Computed values

a-InGaO (In:Ga = 2:1), In atom (bonded to 5 O at 2.07 to 2.23 Å), defect-free, melt-quenched sample 8
functional: LAK on r²SCAN geometries
remark: such values missed their lab check, which had only other elements; a learned potential made the glass; the sign means little, as η is near 1
¹¹⁵In quadrupolar coupling constant C_Q: 144 MHz

adsorbate-free rutile-type SnO2(110), ordered monolayer of the sulfonic acid C4H10O3S (R-SO3H → RSO3* + H*, R = butyl, H* on a surface anion), coverage 4.66 molecules nm⁻², 2 per surface cell
functional: r²SCAN+rVV10 on rev-vdW-DF2 geometries
remark: this kind of calculation missed its lab check; sensitive to the slab's thickness; such changes were mostly too negative; not every molecule is bonded to the surface
work function change upon coating (vacuum level shift, no band bending): -0.64 eV

a free-standing (-111) film of 6 cation layers cut from monoclinic (P21/c) HfO2, bare, doped with 2 Sm for Hf and 1 O vacancy per 44 Å² cell, dopants in the second cation layer
functional: r²SCAN+rVV10
remark: not checked against measurements; includes a move of the O vacancy to the surface
average change in bond vectors upon doping, cation layer 1 counted from the surface near the dopants: 0.80 Å
average change in bond vectors upon doping, cation layer 2 counted from the surface near the dopants: 0.55 Å
average change in bond vectors upon doping, cation layer 3 counted from the surface near the dopants: 0.22 Å
average change in bond vectors upon doping, cation layer 4 counted from the surface near the dopants: 0.11 Å
average change in bond vectors upon doping, cation layer 5 counted from the surface near the dopants: 0.06 Å
average change in bond vectors upon doping, cation layer 6 counted from the surface near the dopants: 0.04 Å

4H-carborundum (space group P6_3mc), substitutional F impurity at the C site adjacent to a substitutional Sc impurity at the Si site, lowest-energy configuration for each charge state
functional: HSE06
remark: not checked against measurements
(+2/+1) charge transition level above the VBM at -1.5% hydrostatic volume change: 1.465 eV
(+2/+1) charge transition level above the VBM at +1.5% hydrostatic volume change: 1.451 eV
ε(+2/+1) − E_VBM at +2% biaxial (001) strain: 1.445 eV
defect level E(+2/+1) − E_v in the most stable orientation, uniaxially stressed along [100] to -1% strain: 1.360 eV
defect level E(+2/+1) − E_v in the most stable orientation, uniaxially stressed along [100] to +1% strain: 1.427 eV

the reaction Ta((CH3)3CN)(N(CH3)2)3(NH3)* → Ta((CH3)3CN)(HN(CH3)2)(N(CH3)2)2(NH2)* on N-terminated ε-TaN(10-11)
functional: harmonic transition-state theory on RPBE//rev-vdW-DF2
remark: a pose with a barely broken bond is lower; further bonds break past the saddle
log10 of the rate constant of the forward reaction in s⁻¹ at 200 °C: 4.5
log10 of the rate constant of the forward reaction in s⁻¹ at 300 °C: 6.2
log10 of the rate constant of the forward reaction in s⁻¹ at 400 °C: 7.4

zinc-blende gallium monophosphide (space group F-43m), substitutional Zn impurity at the Ga site adjacent to a substitutional Zn impurity at the Ga site, charge -1, spin 1/2, about C2v symmetry, nucleus: Zn with 4 P at 2.35 to 2.39 Å, part of the defect, 2.39 Å from the atom with the most spin, mean of 2 alike
functional: PBEsol on HSE06 geometries
remark: probably depends on the cell's size
⁶⁷Zn electric quadrupole coupling e²qQ/h: 7.99 MHz
Voronoi atomic spin population ρ: 0.028 electrons

bare α-Al2O3(0001), ligand transfer O* + Hacnac → O-H* + acnac* (acnac = 4-iminopent-2-en-2-olate), which hands acnac to a top Al atom (originally bonded to 3 O), 1.37 nm² cell
functional: transition-state theory on HSE06-D3(BJ)//r²SCAN+rVV10
remark: not checked against measurements
log10 of the unimolecular rate constant in s⁻¹ at 150 °C, adsorbed state to transition state: 8.3
log10 of the unimolecular rate constant in s⁻¹ at 250 °C, adsorbed state to transition state: 9.2
log10 of the unimolecular rate constant in s⁻¹ at 350 °C, adsorbed state to transition state: 9.8

reaction MoO2(acac)2* + O* → MoO2(acac)* + CH3C(O)2CHC(CH3)O* on Mo(321), acac: acetylacetonate
functional: RPBE//rev-vdW-DF2
remark: a lower path, on which other bonds change too, may exist; the barrier may be far too high, as the path may not begin at the reactant's lowest pose; only an estimate, as no saddle converged
reaction barrier referenced to the separately adsorbed reactants: 2.31 eV